Simulation summary

tetragonal HfTiNi2Sn2 (P-4m2) by DFT-LDA → ΔH_mix relative to HfNiSn (F-43m) and TiNiSn (F-43m) 13.59 meV atom⁻¹